Task: estimate the rev-vdW-DF2 result for the net deposition reaction 2Ru(CO)5(g) + 9SiH2Cl2(g) = Ru2Si3(s) + 6SiHCl3(g) + 10CO(g) + 6H2(g) (remark: this method missed its lab check, putting depositions too far uphill).
Answer: electronic reaction energy 3.03 eV, reaction free energy with each gas at 1 bar (200 °C) -4.02 eV, reaction free energy with each gas at 1 bar (300 °C) -5.34 eV and reaction free energy with each gas at 1 bar (400 °C) -6.65 eV

Q: What does RPBE//rev-vdW-DF2 give for the reaction 3/2 RhSi(s) + SiH2I2(g) → 1/2 Rh3Si4(s) + 1/2 SiI4(g) + H2(g) (remark: not checked against measurements)?
A: The electronic reaction energy is 0.03 eV, the reaction free energy with each gas at 1 bar (200 °C) is -0.14 eV, the reaction free energy with each gas at 1 bar (300 °C) is -0.17 eV and the reaction free energy with each gas at 1 bar (400 °C) is -0.20 eV.